Relaxed structures from a DFT study of CCHC adsorbed on Ir(100)

They can include metastable forms and reference structures, such as a clean host or a free molecule. Learned potentials proposed many of the starting structures, and made any amorphous part.

A slab (C3HIr80), relaxed in rev-vdW-DF2 with the first 48 atoms held:
84
Lattice="10.9144 0 0 0 10.9144 0 0 0 25" pbc="T T F"
Ir 0 0 6
Ir 2.729 0 6
Ir 5.457 0 6
Ir 8.186 0 6
Ir 0 2.729 6
Ir 2.729 2.729 6
Ir 5.457 2.729 6
Ir 8.186 2.729 6
Ir 0 5.457 6
Ir 2.729 5.457 6
Ir 5.457 5.457 6
Ir 8.186 5.457 6
Ir 0 8.186 6
Ir 2.729 8.186 6
Ir 5.457 8.186 6
Ir 8.186 8.186 6
Ir 1.364 1.364 7.929
Ir 4.093 1.364 7.929
Ir 6.822 1.364 7.929
Ir 9.55 1.364 7.929
Ir 1.364 4.093 7.929
Ir 4.093 4.093 7.929
Ir 6.822 4.093 7.929
Ir 9.55 4.093 7.929
Ir 1.364 6.822 7.929
Ir 4.093 6.822 7.929
Ir 6.822 6.822 7.929
Ir 9.55 6.822 7.929
Ir 1.364 9.55 7.929
Ir 4.093 9.55 7.929
Ir 6.822 9.55 7.929
Ir 9.55 9.55 7.929
Ir 0 0 9.859
Ir 2.729 0 9.859
Ir 5.457 0 9.859
Ir 8.186 0 9.859
Ir 0 2.729 9.859
Ir 2.729 2.729 9.859
Ir 5.457 2.729 9.859
Ir 8.186 2.729 9.859
Ir 0 5.457 9.859
Ir 2.729 5.457 9.859
Ir 5.457 5.457 9.859
Ir 8.186 5.457 9.859
Ir 0 8.186 9.859
Ir 2.729 8.186 9.859
Ir 5.457 8.186 9.859
Ir 8.186 8.186 9.859
Ir 1.366 1.368 11.814
Ir 4.095 1.375 11.815
Ir 6.826 1.357 11.823
Ir 9.559 1.363 11.793
Ir 1.351 4.093 11.823
Ir 4.084 4.093 11.827
Ir 6.811 4.093 11.842
Ir 9.525 4.093 11.849
Ir 1.366 6.817 11.814
Ir 4.094 6.811 11.815
Ir 6.826 6.828 11.822
Ir 9.559 6.823 11.794
Ir 1.368 9.55 11.808
Ir 4.087 9.55 11.798
Ir 6.825 9.551 11.805
Ir 9.559 9.55 11.795
Ir 2.712 2.727 13.64
Ir 10.908 2.718 13.636
Ir 2.712 5.459 13.64
Ir 10.908 5.468 13.636
Ir 2.728 8.192 13.632
Ir 5.452 8.214 13.63
Ir 8.2 8.208 13.626
Ir 10.913 8.192 13.63
Ir 2.728 10.908 13.632
Ir 5.452 10.885 13.631
Ir 8.2 10.892 13.627
Ir 10.913 10.909 13.63
Ir 5.371 2.674 13.769
Ir 8.254 2.692 13.77
Ir 5.371 5.511 13.769
Ir 8.254 5.493 13.771
C 6.842 2.944 15.049
C 6.842 5.239 15.049
C 6.363 4.091 15.743
H 5.758 4.094 16.652

A slab (C3HIr80), relaxed in rev-vdW-DF2 with the first 48 atoms held:
84
Lattice="10.9144 0 0 0 10.9144 0 0 0 25" pbc="T T F"
Ir 0 0 6
Ir 2.729 0 6
Ir 5.457 0 6
Ir 8.186 0 6
Ir 0 2.729 6
Ir 2.729 2.729 6
Ir 5.457 2.729 6
Ir 8.186 2.729 6
Ir 0 5.457 6
Ir 2.729 5.457 6
Ir 5.457 5.457 6
Ir 8.186 5.457 6
Ir 0 8.186 6
Ir 2.729 8.186 6
Ir 5.457 8.186 6
Ir 8.186 8.186 6
Ir 1.364 1.364 7.929
Ir 4.093 1.364 7.929
Ir 6.822 1.364 7.929
Ir 9.55 1.364 7.929
Ir 1.364 4.093 7.929
Ir 4.093 4.093 7.929
Ir 6.822 4.093 7.929
Ir 9.55 4.093 7.929
Ir 1.364 6.822 7.929
Ir 4.093 6.822 7.929
Ir 6.822 6.822 7.929
Ir 9.55 6.822 7.929
Ir 1.364 9.55 7.929
Ir 4.093 9.55 7.929
Ir 6.822 9.55 7.929
Ir 9.55 9.55 7.929
Ir 0 0 9.859
Ir 2.729 0 9.859
Ir 5.457 0 9.859
Ir 8.186 0 9.859
Ir 0 2.729 9.859
Ir 2.729 2.729 9.859
Ir 5.457 2.729 9.859
Ir 8.186 2.729 9.859
Ir 0 5.457 9.859
Ir 2.729 5.457 9.859
Ir 5.457 5.457 9.859
Ir 8.186 5.457 9.859
Ir 0 8.186 9.859
Ir 2.729 8.186 9.859
Ir 5.457 8.186 9.859
Ir 8.186 8.186 9.859
Ir 1.372 1.365 11.808
Ir 4.093 1.367 11.812
Ir 6.814 1.365 11.808
Ir 9.55 1.378 11.752
Ir 1.356 4.09 11.829
Ir 4.093 4.092 11.816
Ir 6.83 4.09 11.829
Ir 9.55 4.097 11.828
Ir 1.356 6.825 11.83
Ir 4.093 6.822 11.816
Ir 6.83 6.825 11.83
Ir 9.55 6.817 11.829
Ir 1.372 9.549 11.808
Ir 4.093 9.547 11.811
Ir 6.814 9.549 11.808
Ir 9.55 9.537 11.752
Ir 2.752 0 13.631
Ir 5.434 0 13.631
Ir 2.736 2.731 13.64
Ir 5.449 2.731 13.64
Ir 0.005 5.457 13.645
Ir 2.733 5.457 13.641
Ir 5.453 5.457 13.641
Ir 8.181 5.457 13.645
Ir 2.736 8.183 13.64
Ir 5.449 8.183 13.64
Ir 8.194 2.712 13.708
Ir 10.907 2.712 13.708
Ir 8.194 8.203 13.708
Ir 10.906 8.203 13.708
Ir 0.099 0 13.753
Ir 8.086 0 13.754
C 9.55 1.294 14.611
C 9.55 9.62 14.611
C 9.55 0 15.407
H 9.552 -0.001 16.503

A slab (C3HIr80), relaxed in rev-vdW-DF2 with the first 48 atoms held:
84
Lattice="10.9144 0 0 0 10.9144 0 0 0 25" pbc="T T F"
Ir 0 0 6
Ir 2.729 0 6
Ir 5.457 0 6
Ir 8.186 0 6
Ir 0 2.729 6
Ir 2.729 2.729 6
Ir 5.457 2.729 6
Ir 8.186 2.729 6
Ir 0 5.457 6
Ir 2.729 5.457 6
Ir 5.457 5.457 6
Ir 8.186 5.457 6
Ir 0 8.186 6
Ir 2.729 8.186 6
Ir 5.457 8.186 6
Ir 8.186 8.186 6
Ir 1.364 1.364 7.929
Ir 4.093 1.364 7.929
Ir 6.822 1.364 7.929
Ir 9.55 1.364 7.929
Ir 1.364 4.093 7.929
Ir 4.093 4.093 7.929
Ir 6.822 4.093 7.929
Ir 9.55 4.093 7.929
Ir 1.364 6.822 7.929
Ir 4.093 6.822 7.929
Ir 6.822 6.822 7.929
Ir 9.55 6.822 7.929
Ir 1.364 9.55 7.929
Ir 4.093 9.55 7.929
Ir 6.822 9.55 7.929
Ir 9.55 9.55 7.929
Ir 0 0 9.859
Ir 2.729 0 9.859
Ir 5.457 0 9.859
Ir 8.186 0 9.859
Ir 0 2.729 9.859
Ir 2.729 2.729 9.859
Ir 5.457 2.729 9.859
Ir 8.186 2.729 9.859
Ir 0 5.457 9.859
Ir 2.729 5.457 9.859
Ir 5.457 5.457 9.859
Ir 8.186 5.457 9.859
Ir 0 8.186 9.859
Ir 2.729 8.186 9.859
Ir 5.457 8.186 9.859
Ir 8.186 8.186 9.859
Ir 1.366 1.36 11.814
Ir 4.095 1.353 11.815
Ir 6.826 1.371 11.823
Ir 9.56 1.366 11.793
Ir 1.368 4.093 11.808
Ir 4.087 4.093 11.797
Ir 6.825 4.093 11.805
Ir 9.559 4.093 11.795
Ir 1.366 6.825 11.814
Ir 4.095 6.832 11.815
Ir 6.826 6.815 11.823
Ir 9.56 6.82 11.793
Ir 1.351 9.55 11.823
Ir 4.085 9.55 11.829
Ir 6.81 9.55 11.842
Ir 9.525 9.55 11.849
Ir 2.712 0.002 13.64
Ir 10.908 0.011 13.636
Ir -0.001 2.734 13.63
Ir 2.729 2.735 13.632
Ir 5.453 2.758 13.63
Ir 8.2 2.751 13.626
Ir 5.453 5.428 13.63
Ir 8.2 5.435 13.626
Ir -0.001 5.451 13.63
Ir 2.729 5.451 13.632
Ir 2.712 8.184 13.64
Ir 10.908 8.175 13.636
Ir 8.254 0.037 13.771
Ir 5.37 0.054 13.772
Ir 5.37 8.132 13.772
Ir 8.254 8.149 13.771
C 6.843 8.403 15.051
C 6.844 10.699 15.051
C 6.368 9.551 15.747
H 5.77 9.551 16.66

A slab (C3HIr80), relaxed in rev-vdW-DF2 with the first 48 atoms held:
84
Lattice="10.9144 0 0 0 10.9144 0 0 0 25" pbc="T T F"
Ir 0 0 6
Ir 2.729 0 6
Ir 5.457 0 6
Ir 8.186 0 6
Ir 0 2.729 6
Ir 2.729 2.729 6
Ir 5.457 2.729 6
Ir 8.186 2.729 6
Ir 0 5.457 6
Ir 2.729 5.457 6
Ir 5.457 5.457 6
Ir 8.186 5.457 6
Ir 0 8.186 6
Ir 2.729 8.186 6
Ir 5.457 8.186 6
Ir 8.186 8.186 6
Ir 1.364 1.364 7.929
Ir 4.093 1.364 7.929
Ir 6.822 1.364 7.929
Ir 9.55 1.364 7.929
Ir 1.364 4.093 7.929
Ir 4.093 4.093 7.929
Ir 6.822 4.093 7.929
Ir 9.55 4.093 7.929
Ir 1.364 6.822 7.929
Ir 4.093 6.822 7.929
Ir 6.822 6.822 7.929
Ir 9.55 6.822 7.929
Ir 1.364 9.55 7.929
Ir 4.093 9.55 7.929
Ir 6.822 9.55 7.929
Ir 9.55 9.55 7.929
Ir 0 0 9.859
Ir 2.729 0 9.859
Ir 5.457 0 9.859
Ir 8.186 0 9.859
Ir 0 2.729 9.859
Ir 2.729 2.729 9.859
Ir 5.457 2.729 9.859
Ir 8.186 2.729 9.859
Ir 0 5.457 9.859
Ir 2.729 5.457 9.859
Ir 5.457 5.457 9.859
Ir 8.186 5.457 9.859
Ir 0 8.186 9.859
Ir 2.729 8.186 9.859
Ir 5.457 8.186 9.859
Ir 8.186 8.186 9.859
Ir 1.36 1.366 11.806
Ir 4.089 1.36 11.812
Ir 6.82 1.366 11.804
Ir 9.551 1.365 11.805
Ir 1.38 4.109 11.836
Ir 4.09 4.094 11.84
Ir 6.819 4.086 11.805
Ir 9.552 4.089 11.805
Ir 1.365 6.818 11.84
Ir 4.091 6.819 11.843
Ir 6.807 6.805 11.82
Ir 9.545 6.818 11.812
Ir 1.357 9.548 11.804
Ir 4.076 9.536 11.82
Ir 6.814 9.542 11.799
Ir 9.552 9.549 11.804
Ir 2.723 0.001 13.629
Ir 10.904 0.004 13.63
Ir 2.724 2.687 13.634
Ir 5.47 2.689 13.636
Ir 8.189 2.719 13.63
Ir 10.905 2.719 13.638
Ir 8.187 5.451 13.629
Ir 10.872 5.452 13.634
Ir 5.494 8.223 13.64
Ir 8.183 8.191 13.629
Ir 10.874 8.198 13.636
Ir 5.462 10.912 13.629
Ir 8.182 10.911 13.625
Ir 5.565 5.46 13.78
Ir 2.73 8.293 13.78
Ir 2.598 5.327 13.87
C 4.305 5.47 15.135
C 2.738 7.037 15.136
C 3.248 5.98 15.92
H 2.904 5.634 16.896
